First-principles data

At the optB88-vdW//r²SCAN+rVV10 level, the reaction [CHO2]* + Mo(CO)6 → [CHO2]Mo(CO)5* + CO at a full inhibitor layer of HCOOH (bound by HCOOH + NH2* → CHO2* + NH3; 4.3 per nm²) on amorphous Si3N4 with 4.3 NH2 and 4.3 NH per 100 Å² of surface (slab cell with a surface area of 1.16 nm²) (remark: not checked against measurements; its edge-sharing tetrahedra may be unusually reactive; one patch of a glass that a learned potential made; the slab has a lower form) shows a ΔEr for forming the adsorbed products from the non-interacting reactants of 0.09 eV.

According to DFT-r2SCAN, H_i in low-density a-InGaZnO4 (ρ = 5.53 g/cm³) (averaged over sites) (remark: a learned potential made the glass; not checked against measurements; leaves out levels buried in the valence band, so may be too shallow; some of its traps are shallow in r2SCAN, and may ionise in a larger cell) has a filled Kohn-Sham defect level relative to the conduction band minimum (charge -1, as a hydroxyl beside two trapped electrons) of -0.44 eV.

According to binary-encounter-Bethe (BEB) theory on Hartree-Fock orbitals with an ωB97M-V threshold, gaseous Ru(CO)3(N2) (name: tricarbonyl(dinitrogen)ruthenium) (remark: not checked against measurements; Hartree-Fock's electronic state may differ from DFT's) has a k_ion (Maxwellian electrons, kBT = 2 eV) of 6e-16 m³/s, a k_ion (Maxwellian electrons, kBT = 3 eV) of 3.6e-15 m³/s, a k_ion (Maxwellian electrons, kBT = 5 eV) of 2e-14 m³/s and a k_ion (Maxwellian electrons, kBT = 10 eV) of 9.7e-14 m³/s.

According to optB88-vdW//rev-vdW-DF2, Cp adsorbed on Hf/N-terminated HfN(100) (remark: the same calculation in rev-vdW-DF2 missed its lab check; the program warned about an electronic state) has a formation energy relative to CH4(g) and H2(g) of 3.87 eV.

According to r²SCAN+rVV10, a neutral P atom on C's site in (0001) face of 4H-SiC terminated by hydrogen (lateral cell size 0.98 nm²) (remark: this method missed its lab check; a state is metallic, and so sensitive to the k-mesh) has a segregation energy from the sixth atomic layer to the second atomic layer (negative if favourable) of -0.63 eV and a segregation energy from the sixth atomic layer to the fourth atomic layer (negative if favourable) of -0.11 eV.

According to scalar-relativistic ωB97M-V, an isolated pair of neutral Mg and Fe atoms (lowest electronic state found, relative to the separate atoms) (remark: not checked against measurements) has an interaction energy at a separation of 0.15 Å of 10631.6 eV, an interaction energy at a separation of 0.2 Å of 6058.7 eV, an interaction energy at a separation of 0.25 Å of 3832.6 eV, an interaction energy at a separation of 0.3 Å of 2585.3 eV, an interaction energy at a separation of 0.35 Å of 1742.1 eV and an interaction energy at a separation of 0.4 Å of 1203.2 eV.

According to r²SCAN+rVV10, perovskite BaTiO3 with 6 Zr for Ti in 8 formula units (one quasi-random cell, stress-free, space group P4mm, pseudocubic axes a ≤ b ≤ c) (remark: not checked against measurements; its symmetry isn't settled) has a lattice constant a of 4.136 angstrom, a cell parameter along the b axis of 4.136 angstrom, a lattice constant c of 4.183 angstrom, a V per formula unit of 71.57 Å3 and a mean bridging-anion bond angle between neighbouring octahedra of 177.7 deg.

According to optB88-vdW//rev-vdW-DF2, CH2NCH* dissociation to CH2N* + CH* on Si-terminated WSi2(112) (tetragonal phase) (remark: not checked against measurements; the surface itself rearranges) has a reaction energy at infinite separation of the adsorbed species of -0.70 eV.